Computed values

Co3 Ni1 Si4 Ti2 (C222)
functional: SevenNet-l3i5 (machine-learned potential)
average volume per atom: 12.8 Å³ per atom